Computed values

We ran MACE-MPA-0+D3(BJ) (machine-learned potential) on HfTeHBr (R3m) and found that its lowest optical phonon frequency at Γ (imaginary shown as negative) is 104.9 cm-1.
We ran PET-MAD-S 1.6 (machine-learned potential) on Ti3Ru (Immm) (+2% biaxial (001) strain at constant perpendicular cell length) and found that its lowest optical phonon frequency at Γ (imaginary shown as negative) is 170.5 cm-1.
When In5Al3P8 (Cm) (on the lattice of In5Al3As8) is calculated with hybrid DFT (HSE06), the lowest optical phonon frequency at Γ (imaginary shown as negative) is 54.41 cm-1.
When AgPbSeF (P4/nmm) ((001) biaxial strain, ε = -1%) is calculated with N12, the lowest optical phonon frequency at Γ (imaginary shown as negative) is 40.91 cm-1, the average high-frequency dielectric constant is 9.972 and the orientationally averaged refractive index in the long-wavelength limit is 3.158.
When LiCu3TiTe4 (P-43m) is calculated with HSEsol+SOC, the lowest optical phonon frequency at Γ (imaginary shown as negative) is 56.66 cm-1.
When Au2InO4 (I41/a) (in the Cu2InO4 lattice) is calculated with DFT (r2SCAN), the lowest optical phonon frequency at Γ (imaginary shown as negative) is 105.0 cm-1.
We ran DFT-PBEsol on Lu2ZrRh (P4/mmm) (in the Hf2ZrRh lattice) and found that its lowest optical phonon frequency at Γ (imaginary shown as negative) is 84.05 cm-1.
When LaAlSe2 (P21/m) is calculated with DFT (r2SCAN), the lowest optical phonon frequency at Γ (imaginary shown as negative) is 64.23 cm-1, the average high-frequency dielectric constant is 11.68 and the orientationally averaged refractive index in the long-wavelength limit is 3.417.
When BaYSb (P4/nmm) is calculated with DFT-PBEsol, the lowest optical phonon frequency at Γ (imaginary shown as negative) is 48.78 cm-1.
When ordered In0.25Ga0.5Al0.25Sb (I-4) (under uniaxial strain of +3% in the [110] direction, other dimensions fixed) is calculated with DFT-PBEsol, the lowest optical phonon frequency at Γ (imaginary shown as negative) is 50.99 cm-1.
We ran hybrid DFT (HSE06) on MoPt2 (Immm) (under uniaxial strain of -1.5% in the [100] direction) and found that its lowest optical phonon frequency at Γ (imaginary shown as negative) is 112.4 cm-1.
When ordered GeS0.5Se1.5 (Cm) ((001) biaxial strain, ε = -1.2%) is calculated with rVV10, the lowest optical phonon frequency at Γ (imaginary shown as negative) is 60.61 cm-1.
When Ta2Ni (I4/mmm) is calculated with N12, the lowest optical phonon frequency at Γ (imaginary shown as negative) is 106.0 cm-1.
We ran DFT (r2SCAN) on Nb2W3Ta4 (P-3m1) (in the Nb2W3Mo4 lattice) and found that its lowest optical phonon frequency at Γ (imaginary shown as negative) is 98.99 cm-1.
When Sr2Zn3Ge (Pmm2) is calculated with DFT-PBEsol, the lowest optical phonon frequency at Γ (imaginary shown as negative) is 75.06 cm-1, the electron-phonon coupling strength λ is 0.400 and the mean free path of electrons at 300 K is 6.039 nm.
We ran DFT-PBEsol on Ti4RuAlN2 (P-6m2) and found that its lowest optical phonon frequency at Γ (imaginary shown as negative) is 67.44 cm-1, its phonon resistivity ρph perpendicular to c at T = 300 K is 43.29 micro-ohm cm, its e-ph resistivity at 300 K (I ∥ c) is 117.4 micro-ohm cm, its electron-phonon coupling strength λ is 0.539 and its mean free path of electrons at 300 K is 3.259 nm.
When Sn13C (I-4m2) is calculated with PET-OMat-S (machine-learned potential), the lowest optical phonon frequency at Γ (imaginary shown as negative) is 27.37 cm-1.
When CaTiPt2Sn (I-4m2) is calculated with HISS, the lowest optical phonon frequency at Γ (imaginary shown as negative) is 75.58 cm-1.
We ran DFT (LDA) on L12 MnPt3 (Pm-3m) and found that its lowest optical phonon frequency at Γ (imaginary shown as negative) is 125.6 cm-1.
We ran DFT (r2SCAN) on MgPb2S2Se (I4/mmm) (pressure: 4 GPa) and found that its lowest optical phonon frequency at Γ (imaginary shown as negative) is 38.40 cm-1, its Tr(κL)/3 at 300 K is 2.814 W m-1 K-1, its κL (⊥ c, 300 K) is 3.213 W m-1 K-1, its κL,c(300 K) is 2.016 W m-1 K-1 and its κl,avg (300 K, no isotope scattering) is 2.821 W m-1 K-1.
When TiVGe (I4/mmm) (under uniaxial strain of +1% in the [100] direction) is calculated with DFT (r2SCAN), the lowest optical phonon frequency at Γ (imaginary shown as negative) is 132.8 cm-1.
We ran MACE-MPA-0 (machine-learned potential) on Sc2Co2MnRuGe4 (C222) (remark: not the ground state) and found that its lowest optical phonon frequency at Γ (imaginary shown as negative) is 66.70 cm-1.
We ran DFT (LDA) on ordered PbS0.25Se0.5Te0.25 (P4/mmm) and found that its lowest optical phonon frequency at Γ (imaginary shown as negative) is -46.38 cm-1.
We ran SOGGA11 on MgScCuSn (F-43m) and found that its lowest optical phonon frequency at Γ (imaginary shown as negative) is 65.75 cm-1.